With r²SCAN molecular dynamics, we obtain for a primary knock-on nitrogen atom in hexagonal GaN (gallium mononitride) (space group P6_3mc) (wurtzite structure, bonded to 4 Ga, 192-atom cell at 0 K, kicked about 3° off [10-10], 59° from pointing at a bonded neighbour, on a line that passes 0.5 Å from the Ga atom 3.7 Å ahead, one trajectory after a recoil of 20.6 eV) a time to peak potential energy of 48.8 fs, a PKA displacement at the potential energy maximum of 3.13 Å, a Ga–Ga distance of closest approach in the simulation cell of 2.68 Å, a closest approach between any gallium atom and any nitrogen atom in the cell of 1.42 Å and a N–N distance of closest approach in the simulation cell of 1.35 Å.
Calculations on Rh(CH2CHCH2)3* → Rh(CH2CHCH2)2* + CH2CHCH2* on CO-precovered Rh(211) (7.3 CO/nm²) (1.78 nm² cell) with rev-vdW-DF2 (remark: this method missed its lab check on clean surfaces' barriers; it binds differently on the clean surface; the clean surface's value is doubtful) yield a ΔΔE_TS (covered − clean, each vs. gas phase) of 1.59 eV.
Calculations on In/Zn(0001) (single adatom, B step, triangular microfacet) with transition-state theory on RPBE with r²SCAN+rVV10's prefactor (remark: the same calculation in r2SCAN+rVV10 missed its lab check on barriers) yield a downhill hop rate across the step edge, per path, 25 °C of 1.8e+09 s⁻¹, a downhill hop rate across the step edge, per path, 100 °C of 6.1e+09 s⁻¹ and a downhill hop rate across the step edge, per path, 250 °C of 2.4e+10 s⁻¹.
With r²SCAN, we obtain for polar o-Hf0.75Zr0.25O2 with 6.25% of the cations replaced by Ge (stress-free, one quasi-random Hf23Zr7Ge2O64 cell, uniform polarization reversal with the polar and spacer layers swapping roles) (remark: not checked against measurements; another path to the same state is lower) a ΔE_sw (switching barrier) of 24.4 meV per formula unit.
Calculations on the (112)[1-10] symmetric tilt grain boundary in C11b WSi2 (pulled along its normal at 0 K with the lateral lattice held, 42-site bicrystal 4.5 Å across at its narrowest with boundaries 14 Å apart) with GGA-PBEsol (remark: not checked against measurements) yield a relative ideal tensile strength change compared with the pristine crystal tensioned along the same axis in its primitive cell of -25.2 %.
With binary-encounter-Bethe (BEB) theory on G0W0 levels//ωB97X-D3(BJ), we obtain for gaseous GaMe(NH2) (name: amido(methyl)gallium) (remark: not checked against measurements) a 8 eV total electron ionisation (EI) cross-section of 0.0632 Å², a 10 eV total electron ionisation (EI) cross-section of 0.403 Å², a 12 eV total electron ionisation (EI) cross-section of 1.00 Å², a 15 eV total electron ionisation (EI) cross-section of 2.05 Å², a 20 eV total electron ionisation (EI) cross-section of 4.15 Å² and a 30 eV total electron ionisation (EI) cross-section of 6.93 Å².
With HSE06, we obtain for Hf-site Ca paired with an interstitial F atom (Ca_Hf–F_i) in baddeleyite-type hafnium(IV) oxide (net spin 1 μB at charge -2 and 0 μB at charge -3, in a metastable form at charge -3) (remark: one charge is never the lowest (negative U); the host also self-traps holes; such barriers missed their lab check, and real ones can be far lower) an E_b (Marcus), hole capture, q = -3 of 0.06 eV.
Calculations on interstitial O near the interface of orthorhombic Hf0.5Zr0.5O2(100) on amorphous SiO2 (1.6 Å into the orthorhombic Hf0.5Zr0.5O2 from interface 2, bonded to 2 Hf + 1 O + 1 Zr at charge +2, bonded to 1 Hf + 2 Zr at charge -2, Fermi level at the VBM of orthorhombic Hf0.5Zr0.5O2, against O2 molecules) with HSE06 (remark: one site in one model; not checked against measurements) yield a formation energy of the +1 charge state of -0.08 eV and a formation energy of the 0 charge state of 0.95 eV.